r2SCAN+rVV10 run on RbLuCuSe3 in Cmcm, no. 63 finished: average Bader charge of Rb = 0.81 e, average Bader charge of Lu = 1.88 e, average Bader charge of Cu = 0.40 e, average Bader charge of Se = -1.03 e
r²SCAN run on Ti5CuGa4 in P4/mmm, no. 123 finished: average Bader charge of Ti = 1.00 e, average Bader charge of Cu = -1.13 e, average Bader charge of Ga = -0.96 e
r²SCAN run on CsRbPdF4 in Pmmm finished: average Bader charge of Cs = 0.92 e, average Bader charge of Rb = 0.91 e, average Bader charge of Pd = 1.02 e, average Bader charge of F = -0.71 e
r2SCAN+rVV10 run on C10H10Cl2N2O8 in P21/c finished: average Bader charge of C = 0.22 e, average Bader charge of H = 0.23 e, average Bader charge of O = -1.06 e, average Bader charge of N = -1.35 e, average Bader charge of Cl = 3.32 e
r2SCAN+rVV10 run on V2Te3Se in C2/m finished: average Bader charge of V = 1.19 e, average Bader charge of Te = -0.52 e, average Bader charge of Se = -0.83 e
r2SCAN+rVV10 run on Ho2GeI2 in R-3m finished: average Bader charge of Ho = 1.70 e, average Bader charge of Ge = -2.01 e, average Bader charge of I = -0.69 e
r2SCAN+rVV10 run on La2ZnSnSe5 in Cmc21 finished: average Bader charge of La = 1.85 e, average Bader charge of Zn = 0.78 e, average Bader charge of Sn = 0.95 e, average Bader charge of Se = -1.09 e
r²SCAN run on LaIrIn in P-62m, no. 189 finished: average Bader charge of La = 1.46 e, average Bader charge of Ir = -1.63 e, average Bader charge of In = 0.18 e
r2SCAN+rVV10 run on C9H17B10NO in P-1, no. 2 finished: average Bader charge of C = -0.10 e, average Bader charge of H = -0.29 e, average Bader charge of B = 0.84 e, average Bader charge of O = -1.21 e, average Bader charge of N = -1.32 e
r²SCAN run on Ti5TaCo6 in Immm, no. 71 finished: average Bader charge of Ti = 1.33 e, average Bader charge of Ta = 0.77 e, average Bader charge of Co = -1.24 e
r²SCAN run on TbCuAs2 in P4/nmm, no. 129 finished: average Bader charge of Tb = 1.65 e, average Bader charge of Cu = 0.11 e, average Bader charge of As = -0.88 e
r2SCAN+U run on Na3NiF6 in P21/c finished: average Bader charge of Na = 0.91 e, average Bader charge of Ni = 1.89 e, average Bader charge of F = -0.77 e
r²SCAN run on zinc(II) oxide in Pnma, no. 62 finished: average Bader charge of Zn = 1.29 e, average Bader charge of O = -1.29 e
r²SCAN run on BiMg2VO6 in Cmcm, no. 63 finished: average Bader charge of Bi = 1.89 e, average Bader charge of Mg = 1.76 e, average Bader charge of V = 2.27 e, average Bader charge of O = -1.28 e
r²SCAN run on Ca2Ir2Zn3Sn in Cm, no. 8 finished: average Bader charge of Ca = 1.39 e, average Bader charge of Ir = -1.53 e, average Bader charge of Zn = 0.06 e, average Bader charge of Sn = 0.11 e
r²SCAN run on K3Ho2YO6 in C2/m finished: average Bader charge of K = 0.81 e, average Bader charge of Ho = 2.12 e, average Bader charge of Y = 2.16 e, average Bader charge of O = -1.47 e